According to LDA, hexagonal RbSnBi (space group P6_3mc, #186) has a lowest q = 0 optical phonon frequency ν_opt (minus sign if imaginary) of 27.40 cm-1.
According to LDA, tetragonal TaW7 (space group P4/mmm, #123) (-1% isotropic strain within the (100) plane) has an average DOS within approximately ±0.2 eV of the Fermi level of 0.365 states/eV per atom.
According to r2SCAN+D3(BJ)-ATM, monoclinic CCl3F3Si (space group C2/m, #12) (+1.6% strain applied along the [100] axis) (remark: doubtful) has a hole eff. mass (directional harmonic avg.) of 2.861 m₀.
According to EV93, CdHg3MgSe5 (space group Imm2) (at 4.5 GPa) has a median optical transition energy E_med of 4.429 eV.
At the MACE-MPA-0 (machine-learned potential) level, Ca2YS3 (space group P-3m1) shows a compression modulus of 66 GPa.
According to r2SCAN+D3(BJ)-ATM, monoclinic NbP2 (space group C2/m, #12) has a computed band gap E_g of 0.00 eV.
According to optB88-vdW, PoBiBr (space group P3m1) (+3% uniaxial strain along [11-20], other dimensions held) has an electron effective mass m* of 0.14 m₀.
At the PET-OMAD-S (machine-learned potential) level, trigonal Ti6Y2N (space group P-3m1, #164) (remark: without LO-TO splitting) shows a highest optical phonon frequency at Γ of 573 cm-1.
According to HSE12s, TaNbWMo (space group P4/nmm) has a computed band gap E_g of 0.00 eV.
According to GGA-PBEsol, Fe4IrAl5 (space group P4/mmm) (+0.8% biaxial strain in the (001) plane) has an average DOS within approximately ±0.2 eV of the Fermi level of 0.898 states/eV per atom, a spin polarisation of the electronic states near the Fermi level of -69.16 %, a maximum site-projected spin moment of 0.777 Bohr magnetons, an E_strained − E_unstrained of 1.526 meV atom⁻¹ and a ⟨σ_∥⟩ (tension positive) of 2.487 GPa.
At the GGA-PBEsol level, Cu2ZnO4 (space group Fd-3m) (remark: doubtful: the run may have ended in a false, metastable or unconverged electronic or spin state) shows a magnetic moment per atom of 0.00 Bohr magnetons per atom.
At the HSE level, Lu2Pt5Si2 (space group P4/mmm) shows an average DOS within approximately ±0.2 eV of the Fermi level of 0.261 states/eV per atom, a shear modulus (VRH average) of 67.17 GPa, a VRH-averaged elastic modulus E of 178.8 GPa, an elastic stiffness c11 of 239.8 GPa, an elastic stiffness c12 of 121.0 GPa and an elastic stiffness c13 of 148.1 GPa.